1. tetragonal BTO in P4mm, biaxially strained by +1% in the (100) plane, cell otherwise fixed: DFT-r2SCAN E(ε) − E(0) 2.334 meV/atom, average in-plane normal stress (+ tensile, − compressive) 2.784 GPa
2. 10H-zinc sulphide in P63mc, +3% (10-10) biaxial strain: PET-OMat-S (machine-learned potential) E(ε) − E(0) 14.19 meV/atom, average in-plane normal stress (+ tensile, − compressive) 3.634 GPa
3. 2H-silicon carbide, uniaxial strain ∥ [0001]: +1%, transverse dimensions constant: Vashishta (force field) E(ε) − E(0) 1.179 meV/atom, uniaxial stress (+ tensile, − compressive) 3.720 GPa
4. orthorhombic NiGe in Pnma, -2% biaxial strain in the (010) plane: MACE-MPA-0 (machine-learned potential) E(ε) − E(0) 3.726 meV/atom, average in-plane normal stress (+ tensile, − compressive) -2.167 GPa
5. Sn4GeSi3 in Pmm2, -2.4% biaxial strain in the (010) plane: DFT-r2SCAN E(ε) − E(0) 13.78 meV/atom, average in-plane normal stress (+ tensile, − compressive) -3.278 GPa
6. Hf3Se5Te, sheet, +1.6% uniaxial strain along a shortest lattice vector: PET-OMAD-S (machine-learned potential) E(ε) − E(0) 1.746 meV/atom, uniaxial membrane stress (negative in compression) 0.875 N/m
7. Sb2SeTe2, sheet, +0.5% biaxial strain in its plane: DFT-PBE E(ε) − E(0) 0.365 meV/atom, average in-plane stress (tensile positive) 0.402 N/m
8. LaPd2Ga3 in P6/mmm, -1.2% (10-10) biaxial strain: CHGNet 0.3.0 (machine-learned potential) E(ε) − E(0) 0.509 meV/atom, average in-plane normal stress (+ tensile, − compressive) -0.414 GPa
9. nickel(II) oxide (NiO), sheet, -2.4% in-plane uniaxial strain perpendicular to the shortest lattice vector: rigid-ion Morse (force field) E(ε) − E(0) -17.82 meV/atom, uniaxial membrane stress (negative in compression) 0.106 N/m
10. HfTiBr5Cl3 in P1, +3% (001) biaxial strain: PET-OMAD-S+D3(BJ) (machine-learned potential) E(ε) − E(0) 4.675 meV/atom, average in-plane normal stress (+ tensile, − compressive) 0.858 GPa
11. BaSrO2 in R-3m, -1.5% (0001) biaxial strain: rigid-ion Morse (force field) E(ε) − E(0) 2.504 meV/atom, average in-plane normal stress (+ tensile, − compressive) -1.446 GPa
12. Ga3PAs2 in P3m1, biaxially strained by +1.5% in the (0001) plane, cell otherwise fixed: PET-MAD-S 1.6 (machine-learned potential) E(ε) − E(0) 4.988 meV/atom, average in-plane normal stress (+ tensile, − compressive) 2.376 GPa
13. SnGe3S4 in Pm, uniaxially strained by -1% along [100]: PET-OMAD-S (machine-learned potential) E(ε) − E(0) 0.224 meV/atom, uniaxial stress (+ tensile, − compressive) -0.330 GPa
14. layered LiCoO2 in R-3m, +2% biaxial strain in the (0001) plane: DFT-PBE E(ε) − E(0) 7.653 meV/atom, average in-plane normal stress (+ tensile, − compressive) 7.656 GPa
15. SiGe in R-3m, biaxially strained by +1.5% in the (0001) plane, cell otherwise fixed: GFN1-xTB (tight binding) E(ε) − E(0) 5.732 meV/atom, average in-plane normal stress (+ tensile, − compressive) 2.532 GPa
16. W3MoO12 in P4/mmm, +2.25% shear deformation between [100] and [001]: DFT-r2SCAN E(ε) − E(0) 1.575 meV/atom, shearing stress (τ) 1.626 GPa
17. calcium carbonate (CaCO3) in Pnma, +0.8% (001) biaxial strain: DFT-r2SCAN E(ε) − E(0) 0.327 meV/atom, average in-plane normal stress (+ tensile, − compressive) 0.706 GPa
18. hexagonal CsMgCl3 in P63/mmc, +0.75% uniaxial strain along [0001]: PET-MAD-S 1.6 (machine-learned potential) E(ε) − E(0) 0.278 meV/atom, uniaxial stress (+ tensile, − compressive) 0.427 GPa
19. In8P3As5 in Pm, biaxially strained by +2% in the (001) plane, cell otherwise fixed: GFN1-xTB (tight binding) E(ε) − E(0) 8.596 meV/atom, average in-plane normal stress (+ tensile, − compressive) 2.403 GPa
20. BC2N in P2221, -2.4% (010) biaxial strain: PBE0 (remark: doubtful: it includes the strain energy of another functional's geometry) E(ε) − E(0) 16.68 meV/atom
21. stannite copper manganese tin sulfide in I-42m, uniaxially strained by +1.5% along [100]: MACE-MPA-0 (machine-learned potential) E(ε) − E(0) 0.461 meV/atom, uniaxial stress (+ tensile, − compressive) 0.489 GPa
22. SnSi3S8 in C2, +5.4% shear strain between [010] and [001]: DFT-PBE E(ε) − E(0) 5.005 meV/atom, shearing stress (τ) 1.200 GPa
23. Mn3RhN in Pm-3m, +1.2% biaxial strain in the (001) plane: SevenNet-0 (machine-learned potential) E(ε) − E(0) 1.460 meV/atom, average in-plane normal stress (+ tensile, − compressive) 1.758 GPa
24. AlTaO4 in Cmc21, -1.5% uniaxial strain along [001]: PET-OMat-S (machine-learned potential) E(ε) − E(0) 0.852 meV/atom, uniaxial stress (+ tensile, − compressive) -1.637 GPa
25. cadmium(II) fluoride (CdF2) in P42/mnm, -2.4% (001) biaxial strain: PET-MAD-S 1.6 (machine-learned potential) E(ε) − E(0) 4.932 meV/atom, average in-plane normal stress (+ tensile, − compressive) -2.226 GPa
26. GeSb2Se4, sheet, biaxially strained in plane by -0.75%: rev-vdW-DF2 E(ε) − E(0) 0.912 meV/atom, average in-plane stress (tensile positive) -0.960 N/m
27. Mg2SnSiN4 in I-4, -1.5% (100) biaxial strain: MACE-MPA-0+D3(BJ) (machine-learned potential) E(ε) − E(0) 3.308 meV/atom, average in-plane normal stress (+ tensile, − compressive) -2.885 GPa
28. Sn7Si in P3m1, biaxially strained by +1.5% in the (0001) plane, cell otherwise fixed: DFT-r2SCAN E(ε) − E(0) 5.096 meV/atom, average in-plane normal stress (+ tensile, − compressive) 1.544 GPa
29. PtPdNi2Si4 in Pm, -3.6% (010) biaxial strain: PET-OMat-S (machine-learned potential) E(ε) − E(0) 17.59 meV/atom, average in-plane normal stress (+ tensile, − compressive) -5.829 GPa
30. TiW2Ta2 in Cm, -1.2% uniaxial strain along [001]: PET-OMat-S (machine-learned potential) E(ε) − E(0) 1.053 meV/atom, uniaxial stress (+ tensile, − compressive) -1.708 GPa
31. RbAgO in I4/mmm, -0.5% (100) biaxial strain: DFT-PBEsol E(ε) − E(0) 0.249 meV/atom, average in-plane normal stress (+ tensile, − compressive) -0.263 GPa
32. cubic potassium niobium oxide, +2.25% (001) biaxial strain: PET-OMAD-S (machine-learned potential) E(ε) − E(0) 16.40 meV/atom, average in-plane normal stress (+ tensile, − compressive) 8.745 GPa